DFT-HSE06 predicts that orthorhombic MnPd<sub>4</sub>Zn<sub>3</sub> intermetallic (space group #47) has a speed of sound (longitudinal, polycrystalline) of 4.758 km s⁻¹, a transverse sound velocity v<sub>t</sub> of the polycrystalline aggregate of 2.495 km s⁻¹ and a θ<sub>D</sub> from the mean sound velocity of 340.7 K.
DFT-PBEsol predicts that monoclinic Nb<sub>8</sub>Ni<sub>3</sub>Pt intermetallic (space group #12) has a speed of sound (longitudinal, polycrystalline) of 5.470 km s⁻¹, a transverse sound velocity v<sub>t</sub> of the polycrystalline aggregate of 2.653 km s⁻¹ and a θ<sub>D</sub> from the mean sound velocity of 356.3 K.
DFT-PBEsol gives Sr4PdAu3Zn4 (space group Pm) a speed of sound (longitudinal, polycrystalline) of 3.277 km s⁻¹, a transverse sound velocity v<sub>t</sub> of the polycrystalline aggregate of 1.626 km s⁻¹ and a θ<sub>D</sub> from the mean sound velocity of 192.4 K.
DFT-PBEsol predicts that MgZnV2O6 (space group Amm2) has a speed of sound (longitudinal, polycrystalline) of 6.951 km s⁻¹, a transverse sound velocity v<sub>t</sub> of the polycrystalline aggregate of 3.037 km s⁻¹ and a θ<sub>D</sub> from the mean sound velocity of 424.9 K.
DFT-r2SCAN predicts that orthorhombic FeCo<sub>6</sub>Ni<sub>5</sub> intermetallic (space group #71) has a speed of sound (longitudinal, polycrystalline) of 5.859 km s⁻¹, a transverse sound velocity v<sub>t</sub> of the polycrystalline aggregate of 2.860 km s⁻¹ and a θ<sub>D</sub> from the mean sound velocity of 433.3 K.
DFT-PBEsol predicts that tetragonal TiNbRh<sub>6</sub>In<sub>4</sub> intermetallic (space group #139) has a speed of sound (longitudinal, polycrystalline) of 4.479 km s⁻¹, a transverse sound velocity v<sub>t</sub> of the polycrystalline aggregate of 1.801 km s⁻¹ and a θ<sub>D</sub> from the mean sound velocity of 240.9 K.
DFT-PBEsol predicts that cubic magnesium nickel oxide Mg<sub>6</sub>NiO<sub>8</sub> (space group #225) has a speed of sound (longitudinal, polycrystalline) of 8.733 km s⁻¹, a transverse sound velocity v<sub>t</sub> of the polycrystalline aggregate of 5.314 km s⁻¹ and a θ<sub>D</sub> from the mean sound velocity of 820.1 K.
When CaGeO3 (cubic) is measured, the longitudinal speed of sound is 8.15 km/s (polycrystal, sample density 4.87 g/cm3) and the transverse speed of sound is 4.59 km/s (polycrystal, sample density 4.87 g/cm3). DFT-PBEsol predicts that cubic CaGeO3 perovskite (space group Pm-3m) has a speed of sound (longitudinal, polycrystalline) of 8.392 km s⁻¹, a transverse sound velocity v<sub>t</sub> of the polycrystalline aggregate of 4.972 km s⁻¹ and a θ<sub>D</sub> from the mean sound velocity of 750.0 K.
DFT-PBEsol gives rock-salt CaSe (space group Fm-3m) a speed of sound (longitudinal, polycrystalline) of 5.024 km s⁻¹, a transverse sound velocity v<sub>t</sub> of the polycrystalline aggregate of 2.984 km s⁻¹ and a θ<sub>D</sub> from the mean sound velocity of 334.8 K.
DFT-r2SCAN predicts that orthorhombic FePt<sub>3</sub>Cu<sub>2</sub> intermetallic (space group #65) has a speed of sound (longitudinal, polycrystalline) of 4.493 km s⁻¹, a transverse sound velocity v<sub>t</sub> of the polycrystalline aggregate of 2.186 km s⁻¹ and a θ<sub>D</sub> from the mean sound velocity of 306.0 K.
DFT-PBEsol gives monoclinic Ag<sub>2</sub>S<sub>2</sub>ScSe<sub>4</sub>Sr<sub>2</sub>Y (space group #12) a speed of sound (longitudinal, polycrystalline) of 4.254 km s⁻¹, a transverse sound velocity v<sub>t</sub> of the polycrystalline aggregate of 2.392 km s⁻¹ and a θ<sub>D</sub> from the mean sound velocity of 279.3 K.
DFT-PBEsol predicts that monoclinic nickel platinum telluride NiPtTe<sub>10</sub> (space group #12) has a speed of sound (longitudinal, polycrystalline) of 3.089 km s⁻¹, a transverse sound velocity v<sub>t</sub> of the polycrystalline aggregate of 1.715 km s⁻¹ and a θ<sub>D</sub> from the mean sound velocity of 188.2 K.
SevenNet-l3i5 (machine-learned potential) gives monoclinic Al<sub>8</sub>AsN<sub>4</sub>P<sub>3</sub> (space group #8) a speed of sound (longitudinal, polycrystalline) of 6.986 km s⁻¹, a transverse sound velocity v<sub>t</sub> of the polycrystalline aggregate of 3.623 km s⁻¹ and a θ<sub>D</sub> from the mean sound velocity of 492.1 K.
DFT-PBEsol gives monoclinic Sr<sub>3</sub>Ca<sub>3</sub>Sn<sub>10</sub> intermetallic (space group #5) a speed of sound (longitudinal, polycrystalline) of 3.406 km s⁻¹, a transverse sound velocity v<sub>t</sub> of the polycrystalline aggregate of 1.915 km s⁻¹ and a θ<sub>D</sub> from the mean sound velocity of 206.8 K.
HSE03 gives orthorhombic scandium aluminum gallium oxide Sc<sub>6</sub>AlGaO<sub>2</sub> (space group #69) a speed of sound (longitudinal, polycrystalline) of 6.179 km s⁻¹, a transverse sound velocity v<sub>t</sub> of the polycrystalline aggregate of 3.126 km s⁻¹ and a θ<sub>D</sub> from the mean sound velocity of 405.4 K.
PET-OMAD-S (machine-learned potential) gives cubic Ba<sub>2</sub>NiO<sub>6</sub>Sb (space group #225) a speed of sound (longitudinal, polycrystalline) of 5.954 km s⁻¹, a transverse sound velocity v<sub>t</sub> of the polycrystalline aggregate of 3.393 km s⁻¹ and a θ<sub>D</sub> from the mean sound velocity of 479.5 K.